crystal	symmetry	case	theory	result
FeB-type TiSi	Pnma	(010) surface, 3.6 Å film	PBEsol	average nearest-neighbor distance 2.470 Å; slab thickness d between the centres of the outermost atoms 2.097 Å; shortest interatomic distance 2.383 Å
CaSb2	P21/m	(010) surface, 4.3 Å film	PBE	average nearest-neighbor distance 2.964 Å; slab thickness d between the centres of the outermost atoms 2.612 Å; shortest interatomic distance 2.800 Å
monoclinic Mg4Se3Te	Cm	(010) facet, film thickness 8.6 Å	PBEsol	average nearest-neighbor distance 2.548 Å; slab thickness d between the centres of the outermost atoms 7.422 Å; shortest interatomic distance 2.488 Å
delafossite CuInO2	R-3m	(11-20) facet, film thickness 10.1 Å	PBE	average nearest-neighbor distance 1.925 Å; slab thickness d between the centres of the outermost atoms 8.423 Å; shortest interatomic distance 1.832 Å
ScTaS6	Pm	sheet, 1 layer	r²SCAN+D3(BJ)	average nearest-neighbor distance 2.283 Å; vertical distance between the top and bottom atoms 5.980 Å; cell length a 3.438 Å; b-axis length 5.065 Å
trigonal MgHgSeTe	P3m1	(11-20) facet, film thickness 4.4 Å	PBEsol	average nearest-neighbor distance 2.587 Å; slab thickness d between the centres of the outermost atoms 2.943 Å; shortest interatomic distance 2.522 Å
eta2-AlCu	C2/m	(100) surface, 11.0 Å film	PBE	average nearest-neighbor distance 2.473 Å; slab thickness d between the centres of the outermost atoms 9.713 Å; shortest interatomic distance 2.353 Å
Pd	-	thin film exposing the (10-10) face, ca. 14 Å thick, outermost palladium exchanged for rhodium	PBE	average nearest-neighbor distance 2.702 Å; vertical distance between the top and bottom atoms 12.18 Å; shortest interatomic distance between a substituted site and the remainder of the film 2.625 Å